Calculated properties

r²SCAN predicts that a tetragonal Al2PSb(211) slab (I-42d) has a specific surface energy of 0.88 J/m^2. r2SCAN+rVV10 predicts that monoclinic (C4H6O4)(CH4ON2) (C2/c) has a calculated density of 1.60 g/cm³, a formation energy with respect to competing phases of 90 meV/atom and an atomisation energy per atom of 4.58 eV atom⁻¹. r²SCAN predicts that rhombohedral HfMgO3 (R3c) has an electronic part of the relative permittivity at the r²SCAN level of 3.84. r2SCAN+rVV10 gives orthorhombic BiNa2Tl (Pmmn) a mean atomic volume of 27.5 Å3/atom. r²SCAN predicts that trigonal AlFe8Sc3 (P3m1) has a net spin moment of 0.00 μB/atom. LAK gives monoclinic P4Sr3Zn2 (C2/m) a mean atomic volume of 23.5 Å3/atom. r²SCAN gives tetragonal Nb5Sb4 (I4/m) a bulk modulus of 100 GPa. r2SCAN+rVV10 gives monoclinic Be2H6Mg (C2/c) a calculated density of 1.04 g/cm³, a formation energy with respect to competing phases of 18 meV/atom and an atomisation energy per atom of 2.76 eV atom⁻¹. r²SCAN gives an orthorhombic BaKPS4(011) slab (Pnma) a specific surface energy of 0.22 J/m^2. r²SCAN gives orthorhombic NiO4Ta (Cmmm) a net spin moment of 0.00 μB/atom. RPBE gives tetragonal K5Te3 (I4/m) (compare: mixture) a RPBE band gap of 0.34 eV. r²SCAN predicts that Ruddlesden-Popper O4Sr2Ti has a calculated direct gap E_g^dir of 2.57 eV. HSE gives monoclinic BeF4Na2 (P21/c) a calculated E_gap of 9.21 eV. r²SCAN gives a hexagonal CdPb3Zr5(10-10) slab (P63/mcm) an electron work function of 4.14 eV. r²SCAN predicts that a trigonal AlCo3Fe2(10-13) slab (P-3m1) has an electron work function of 4.57 eV. HSE predicts that trigonal In2O9Sc4 (P-3) has a calculated E_gap of 4.58 eV. diffusion Monte Carlo on cohesion (with LDA's fixed nodes) predicts that monoclinic Al2MgN4Si (Pc) has a DMC atomization energy per atom of 5.58 eV atom⁻¹. HSE gives KBi5S8 (C2/m) a calculated direct gap E_g^dir of 1.73 eV, a calculated density of 5.48 g/cm³ and a formation energy with respect to competing phases of 46 meV/atom. r²SCAN gives the (102) surface of LiCaH (P4/nmm) a specific surface energy of 0.48 J/m^2. r²SCAN predicts that a hexagonal Ge2V(11-21) slab (P6222) has an electron work function of 4.34 eV. r²SCAN gives orthorhombic N4Ni7Sr3 (Immm) a ΔE_f of -0.38 eV atom⁻¹. r2SCAN+DMFT at 600 K with a fixed double counting, paramagnetic predicts that tetragonal B2Co2Ta (I4/mmm) has a DMFT bandgap E_g in the PM phase of 0.0 eV, a DMFT mass renormalization of 1.18, a DMFT Sommerfeld coefficient per mole of formula units of 6.1 mJ/(mol K²), a maximum instantaneous local moment along a single axis (DMFT) of 1.39 μB and a DMFT long-time local moment along one axis in the paramagnetic state, maximum over sites of 0.07 μB. r²SCAN predicts that orthorhombic H4Li3Rh (Cmcm) has a mean atomic volume of 9.2 Å3/atom. the RPA on formation and cohesion (on r2SCAN's orbitals) gives pseudobrookite-type O5Sc2Ti (remark: from hcp Ti) a RPA energy of formation ΔE_f of -3.60 eV atom⁻¹. r²SCAN gives a tetragonal Al2CuMn(112) slab (I4/mmm) an electron work function of 4.41 eV. r²SCAN predicts that a monoclinic CdO3Zn2(010) slab (Cc) has a specific surface energy of 1.05 J/m^2. r²SCAN predicts that orthorhombic Cu2K2Te5 (Cmcm) has a mean atomic volume of 29.9 Å3/atom. AFQMC on cohesion (against r2SCAN) gives tetragonal GeIn2MgN4 (I-42m) a cohesive energy correction ΔE_coh from AFQMC of 0.09 eV atom⁻¹. r2SCAN+DMFT at 600 K with a fixed double counting, paramagnetic predicts that orthorhombic Al2B2Co3 (Cmmm) has a DMFT bandgap E_g in the PM phase of 0.0 eV, a DMFT mass renormalization of 1.35, a DMFT Sommerfeld coefficient per mole of formula units of 13.2 mJ/(mol K²), a maximum instantaneous local moment along a single axis (DMFT) of 1.36 μB and a DMFT long-time local moment along one axis in the paramagnetic state, maximum over sites of 0.20 μB. r²SCAN gives a monoclinic F5LiPb(110) slab (C2/c) a specific surface energy of 0.21 J/m^2. GGA-PBEsol gives a cubic AlSbTa6(211) slab (Pm-3) an electron work function of 3.99 eV. HSE predicts that tetragonal GeO8Zr3 (I-42m) has a calculated direct gap E_g^dir of 5.93 eV.